an antiparallel bilayer of CdI2-type ZnBr2 on ZrSe2 midway between AbC AcB and AbC BaC stacking, sites lettered from the bottom, anions in capitals, strained to a common lattice by rev-vdW-DF2 (remark: not checked against measurements) → out-of-plane potential difference (top minus bottom, in vacuum) 108.5 mV
a bilayer of SnSSe (Se-Sn-S from the bottom) on ZrS2 in AbC BcA stacking, sites lettered from the bottom, anions in capitals, strained to a common lattice by optB86b-vdW (remark: not checked against measurements) → out-of-plane potential difference (top minus bottom, in vacuum) -365.2 mV, interlayer shear mode of rigid layers 12.7 cm^-1, ω_LBM (rigid layers) 33.6 cm^-1
an antiparallel bilayer of GaSe-type InS on ZrSe2 in AbC AccA stacking, sites lettered from the bottom, anions in capitals, strained to a common lattice by rev-vdW-DF2 (remark: not checked against measurements) → out-of-plane potential difference (top minus bottom, in vacuum) -27.7 mV, interlayer shear mode of rigid layers 14.9 cm^-1, ω_LBM (rigid layers) 30.2 cm^-1
SnSSe (Se/Sn/S, bottom to top) atop monolayer PtSe₂, AbC BaC stacking, sites labeled bottom to top, uppercase for anions and lowercase for cations, strained to the same lattice parameter by HSE06-D3(BJ) on r2SCAN+rVV10 geometries (remark: not checked against measurements) → out-of-plane potential difference (top minus bottom, in vacuum) -291.1 mV
bilayer of GaSe-type GaInSe2 (Se-In-Ga-Se from the bottom) on GaSe-type GaInSe2 (Se-Ga-In-Se from the bottom) in AbbA BccB stacking, anion positions in capital letters, lowest atomic plane first by optB86b-vdW (remark: not checked against measurements) → out-of-plane potential difference (top minus bottom, in vacuum) -12.0 mV, interlayer shear mode of rigid layers 12.5 cm^-1, ω_LBM (rigid layers) 23.8 cm^-1, atom-averaged electrostatic potential of the upper layer minus that of the lower layer -12.3 mV
0°-aligned CdCl₂-on-SnSe₂ heterobilayer in the AbC AbC registry, sites labeled bottom to top, uppercase for anions and lowercase for cations, strained to the same lattice parameter by HSE06-D3(BJ) on r2SCAN+rVV10 geometries (remark: not checked against measurements) → out-of-plane potential difference (top minus bottom, in vacuum) 69.8 mV
bilayer of GaSe-type Ga2SeTe (Te-Ga-Ga-Se from the bottom) on ZrSe2 in AbC CbbC stacking, sites labeled bottom to top, uppercase for anions and lowercase for cations, strained to the same lattice parameter by rev-vdW-DF2 (remark: not checked against measurements; rough, as the gap is nearly or fully closed) → out-of-plane potential difference (top minus bottom, in vacuum) 19.8 mV
parallel MgCl₂/PtS₂ bilayer (MgCl₂ on top) halfway between AbC AbC and AbC BcA stacking, sites labeled bottom to top, uppercase for anions and lowercase for cations, strained to the same lattice parameter by HSE06-D3(BJ) on r2SCAN+rVV10 geometries (remark: not checked against measurements) → out-of-plane potential difference (top minus bottom, in vacuum) 110.6 mV
monolayer SnSSe on monolayer SnSe₂, Se-Sn-S from the bottom, in AbC CbA stacking, sites labeled bottom to top, uppercase for anions and lowercase for cations, strained to the same lattice parameter by rev-vdW-DF2 (remark: not checked against measurements) → out-of-plane potential difference (top minus bottom, in vacuum) -318.3 mV
monolayer ZrSSe on monolayer ZrSe₂, S-Zr-Se from the bottom, in AbC CbA stacking, sites labeled bottom to top, uppercase for anions and lowercase for cations, strained to the same lattice parameter by HSE06-D3(BJ) on r2SCAN+rVV10 geometries (remark: not checked against measurements) → out-of-plane potential difference (top minus bottom, in vacuum) -73.4 mV
bilayer of GaSe-type Ga2SSe (Se-Ga-Ga-S from the bottom) on ZrS2 in AbC CbbC stacking, sites labeled bottom to top, uppercase for anions and lowercase for cations, strained to the same lattice parameter by optB86b-vdW (remark: not checked against measurements) → out-of-plane potential difference (top minus bottom, in vacuum) -50.0 mV
2L Al₂Te₃ (α-In₂Se₃ type, fourfold sides outward, AbBcA BaCcB), anion positions in capital letters, lowest atomic plane first by rev-vdW-DF2 (remark: not checked against measurements) → out-of-plane potential difference (top minus bottom, in vacuum) 56.5 mV, interlayer shear mode of rigid layers 12.5 cm^-1, ω_LBM (rigid layers) 21.2 cm^-1, atom-averaged electrostatic potential of the upper layer minus that of the lower layer 51.6 mV
a bilayer of SnSSe (S-Sn-Se from the bottom) on GaSe in AbbA AcB stacking, sites lettered from the bottom, anions in capitals, strained to a common lattice by rev-vdW-DF2 (remark: not checked against measurements) → out-of-plane potential difference (top minus bottom, in vacuum) 277.8 mV
ZrSSe (S-Zr-Se from the top) on ZrS₂ halfway between AbC AbC and AbC BcA stacking, sites labeled bottom to top, uppercase for anions and lowercase for cations, strained to the same lattice parameter by rev-vdW-DF2 (remark: not checked against measurements) → out-of-plane potential difference (top minus bottom, in vacuum) 49.1 mV
AbA BcB-stacked Janus bilayer MoSSe (S-Mo-Se/Se-Mo-S), under -2% biaxial strain, stacking listed bottom to top, anions in uppercase by optB86b-vdW (remark: not checked against measurements) → out-of-plane potential difference (top minus bottom, in vacuum) -29.6 mV, interlayer shear mode of rigid layers 17.7 cm^-1, ω_LBM (rigid layers) 31.1 cm^-1, splitting between the two highest valence bands at K 36 meV, atom-averaged electrostatic potential of the upper layer minus that of the lower layer -26.6 mV
bilayer of boron phosphide on WSSe (S-W-Se from the bottom) midway between AbA Bc and AbA Ca stacking, sites labeled bottom to top, uppercase for anions and lowercase for cations, strained to the same lattice parameter by HSE06-D3(BJ) on r2SCAN+rVV10 geometries (remark: not checked against measurements) → out-of-plane potential difference (top minus bottom, in vacuum) 825.2 mV
bilayer of BiTeBr (Te-Bi-Br from the bottom) in AbC BcA stacking, anion positions in capital letters, lowest atomic plane first by optB86b-vdW (remark: not checked against measurements) → out-of-plane potential difference (top minus bottom, in vacuum) -1545.1 mV, interlayer shear mode of rigid layers 11.1 cm^-1, ω_LBM (rigid layers) 22.3 cm^-1
bilayer of BiTeCl (Te-Bi-Cl from the bottom) in AbC CbA stacking, anion positions in capital letters, lowest atomic plane first by optB86b-vdW (remark: not checked against measurements) → out-of-plane potential difference (top minus bottom, in vacuum) -2021.4 mV
bilayer of MoSiGeN4 (N-Si-N-Mo-N-Ge-N from the bottom) on WSi2N4 midway between AbBcBbA BcCaCcB and AbBcBbA CaAbAaC stacking, sites labeled bottom to top, uppercase for anions and lowercase for cations, strained to the same lattice parameter by HSE06-D3(BJ) on r2SCAN+rVV10 geometries (remark: not checked against measurements) → out-of-plane potential difference (top minus bottom, in vacuum) -584.3 mV
bilayer of GaSe-type GaInTe2 (Te-Ga-In-Te from the bottom) on GaSe-type GaInTe2 (Te-In-Ga-Te from the bottom) in AbbA BccB stacking, anion positions in capital letters, lowest atomic plane first by HSE06-D3(BJ) on r2SCAN+rVV10 geometries (remark: not checked against measurements) → out-of-plane potential difference (top minus bottom, in vacuum) -43.8 mV
a bilayer of SnSSe (S-Sn-Se from the bottom) on SnS2 in AbC AcB stacking, sites lettered from the bottom, anions in capitals, strained to a common lattice by optB86b-vdW (remark: not checked against measurements) → out-of-plane potential difference (top minus bottom, in vacuum) 355.5 mV, interlayer shear mode of rigid layers 19.2 cm^-1, ω_LBM (rigid layers) 30.4 cm^-1
6-layer WS₂ stacked as AbA BcB CaC AbA CaC BcB (anion sites upper case, cation sites lower case), anion positions in capital letters, lowest atomic plane first by HSE06-D3(BJ) on r2SCAN+rVV10 geometries (remark: not checked against measurements) → out-of-plane potential difference (top minus bottom, in vacuum) -49.6 mV, out-of-plane 2D polarisation (positive upwards) -0.439 pC/m